Q: What does WC give for CsRb₂Ag₃As₂ (R3̄m)?
A: The energy of formation is -0.40 eV/atom.

Q: What does GGA-PBEsol give for Bi₃SbS₆ (Cmc2₁)?
A: The energy of formation is -0.29 eV/atom.

Task: estimate the HSE result for CsIn3 (I-4m2) (remark: doubtful: it includes the strain energy of another functional's geometry).
Answer: energy of formation -0.20 eV/atom

Task: estimate the SevenNet-0 (machine-learned potential) result for Cr₂AsPS₈ (Cm) (remark: doubtful: it includes the strain energy of another functional's geometry).
Answer: energy of formation -0.34 eV/atom

Q: What does PBEsol+D3(BJ)-ATM give for KNa₂P (Pmmn) (remark: doubtful: it relaxed to a cell whose proportions differ from the given one's by over 8%)?
A: The energy of formation is -0.33 eV/atom.

Task: estimate the GGA-PBEsol result for FeCoPt₂ (Cm).
Answer: energy of formation -0.11 eV/atom

Task: estimate the MACE-MPA-0 (machine-learned potential) result for SrEuAu₂Zn₄Ge₂ (Amm2).
Answer: energy of formation -0.48 eV/atom

Q: What does BEEF-vdW give for Lu₃NiGa₂In₂Ge (Amm2) (remark: doubtful: it includes the strain energy of another functional's geometry)?
A: The energy of formation is -0.46 eV/atom.

Task: estimate the OFR2 result for SrAu₂SnSe₄ (I222) (remark: doubtful: it includes the strain energy of another functional's geometry).
Answer: energy of formation -0.68 eV/atom

Task: estimate the PET-OMAD-S (machine-learned potential) result for In₄AlGaP₄Sb₂ (Cm).
Answer: energy of formation -0.20 eV/atom

Q: What does PET-OMAD-S (machine-learned potential) give for Sc₅Ag₄Zn (P4/mmm)?
A: The energy of formation is -0.32 eV/atom.

Task: estimate the SevenNet-0 (machine-learned potential) result for Mg₂Zn₂CdO₅ (Imm2).
Answer: energy of formation -1.84 eV/atom